the reactant complex of the gas-phase ligand exchange SnH2(CH3)2 + BH3 → SnH3(CH3) + BH2CH3, singlet
functional: r2SCAN-D4//ωB97X-D3(BJ)
remark: not checked against measurements
ΔH_298 with respect to the isolated reactants: -84.6 kJ/mol

the product complex of the gas-phase ligand exchange Ni(acac)2 + AlH(CH3)2 → NiH(acac) + Al(acac)(CH3)2, triplet; acac: acetylacetonate
functional: r2SCAN-D4//ωB97X-D3(BJ)
remark: not checked against measurements; a ground state's spin is unsure
ΔH_298 with respect to the isolated reactants: -156.5 kJ/mol

reactant complex of the gas-phase ligand exchange Ru(acac)2(CO)2 + BH3 → RuH(acac)(CO)2 + BH2OC(CH3)(CHC(CH3)(O)), singlet; acac: acetylacetonate
functional: PW6B95-D3(BJ)//ωB97X-D3(BJ)
remark: not checked against measurements
ΔH_298 with respect to the isolated reactants: -74.9 kJ/mol

reactant complex of the gas-phase protolysis Co(tmeda)Cl2 + HN(CH3)2 → Co(N(CH3)2)(tmeda)Cl + HCl, quartet; tmeda: tetramethylethylenediamine
functional: ωB97M-V//ωB97X-D3(BJ)
remark: not checked against measurements
ΔH_298 with respect to the isolated reactants: -67.2 kJ/mol

reactant complex of the gas-phase abstraction Co(tmeda)Cl2 + CH3 → Co(CH3N(CH2)CH2CH2N(CH3)CH3)Cl2 + CH4, triplet; tmeda: tetramethylethylenediamine
functional: PBE0-D3(BJ)//ωB97X-D3(BJ)
remark: not checked against measurements; spin-contaminated
ΔH_298 with respect to the isolated reactants: -43.7 kJ/mol

the reactant complex of the gas-phase ligand exchange YCp3 + AlCl3 → YCp2Cl + AlCpCl2, singlet
functional: ωB97M-V//ωB97X-D3(BJ)
remark: not checked against measurements
ΔH_298 with respect to the isolated reactants: -90.6 kJ/mol

the reactant complex of the gas-phase protolysis MoCl3F + HF → MoCl2F2 + HCl, triplet
functional: ωB97M-V//ωB97X-D3(BJ)
remark: not checked against measurements
ΔH_298 with respect to the isolated reactants: -32.0 kJ/mol

the product complex of the gas-phase ligand exchange TiF4 + SnCl4 → TiClF3 + SnCl3F, singlet
functional: r2SCAN-D4//ωB97X-D3(BJ)
remark: not checked against measurements
ΔH_298 with respect to the isolated reactants: 14.4 kJ/mol

pre-reaction complex of the gas-phase oxidative addition CoCl₂ + CH₃OH → CoH(CH₃O)Cl₂, quartet
functional: r2SCAN-D4//ωB97X-D3(BJ)
remark: not checked against measurements
ΔH_298 with respect to the isolated reactants: -86.6 kJ/mol

product complex of the gas-phase ligand exchange Rh(hfac)(CO)2 + Al(CH3)2Cl → RhCl(CO)2 + Al(hfac)(CH3)2, singlet; hfac: hexafluoroacetylacetonate
functional: r2SCAN-D4//ωB97X-D3(BJ)
remark: not checked against measurements
ΔH_298 with respect to the isolated reactants: -131.6 kJ/mol

product-side complex of the gas-phase protolysis Mo(N(CH₃)₂)4 + N₂H₄ = Mo(N(CH₃)₂)3(NH₂NH) + HN(CH₃)₂, singlet
functional: PBE0-D3(BJ)//ωB97X-D3(BJ)
remark: not checked against measurements
ΔH_298 with respect to the isolated reactants: -37.3 kJ/mol

the product complex of the gas-phase ligand exchange SnCl2 + BBr3 → SnBrCl + BBr2Cl, singlet
functional: r2SCAN-D4//ωB97X-D3(BJ)
remark: not checked against measurements
ΔH_298 with respect to the isolated reactants: -45.3 kJ/mol

intermediate in the gas-phase formation of NiHBr(CO)₃ from Ni(CO)₃ and HBr via oxidative addition, singlet, with both the old and the new bonds
functional: ωB97M-V//ωB97X-D3(BJ)
remark: not checked against measurements
ΔH_298 with respect to the isolated reactants: -7.3 kJ/mol

pre-reaction complex of the gas-phase oxidative addition IrCl₃ + HI → IrHCl₃I, triplet
functional: ωB97M-V//ωB97X-D3(BJ)
remark: not checked against measurements; strong spin-orbit coupling is left out
ΔH_298 with respect to the isolated reactants: -79.6 kJ/mol

the reactant complex of the gas-phase ligand exchange SiHCl(CH3)2 + AlH3 → SiH2ClCH3 + AlH2(CH3), singlet
functional: PBE0-D3(BJ)//ωB97X-D3(BJ)
remark: not checked against measurements
ΔH_298 with respect to the isolated reactants: -46.7 kJ/mol

the reactant complex of the gas-phase protolysis In(CH3)3 + H2O2 → In(CH3)2(OOH) + CH4, singlet
functional: PBE0-D3(BJ)//ωB97X-D3(BJ)
remark: not checked against measurements
ΔH_298 with respect to the isolated reactants: -34.9 kJ/mol